DFT results

[r²SCAN] Ba2Al3Si2 (C2/m): mean interband ε″ (800–2500 nm) = 14
[r²SCAN] Mg8Au3Bi2 (Cmmm): mean interband ε″ (800–2500 nm) = 29
[r²SCAN] Pd7Cu2Zn2 (C2/m): mean interband ε″ (800–2500 nm) = 43
[r²SCAN] rutile PdO2: mean interband ε″ (800–2500 nm) = 4.0
[r²SCAN] ZrPd5 (C2/m): mean interband ε″ (800–2500 nm) = 34
[r²SCAN] ScCo3GeC (P6/mmm): mean interband ε″ (800–2500 nm) = 33
[r²SCAN] Pd4Au3In4 (Immm): mean interband ε″ (800–2500 nm) = 46
[r²SCAN+U] infinite-layer NdNiO2: mean interband ε″ (800–2500 nm) = 4.5
[r²SCAN] TiNbAlC (P-6m2): mean interband ε″ (800–2500 nm) = 31
[r²SCAN+rVV10] BaLaS2 (R-3m): mean interband ε″ (800–2500 nm) = 1.2
[r²SCAN] Mg2ZrRh4Sn (P4/mmm): mean interband ε″ (800–2500 nm) = 26
[r²SCAN] Li2CuAl2 (R-3m): mean interband ε″ (800–2500 nm) = 4.0
[r²SCAN] HfZr2In (P4/mmm): mean interband ε″ (800–2500 nm) = 29
[r²SCAN] ScGa3 (R-3m): mean interband ε″ (800–2500 nm) = 63
[r²SCAN] HfPt5Al (P4/mmm): mean interband ε″ (800–2500 nm) = 13
[r²SCAN+rVV10] Y4CBi2 (I4/mmm): mean interband ε″ (800–2500 nm) = 19